Calculated properties

At the r²SCAN level, a neutral Ba monovacancy (VBa) in As2BaCr2 in I4/mmm (Ba-rich regime) shows a unrelaxed formation energy of 3.99 eV and a change of net moment of 0.0 μB.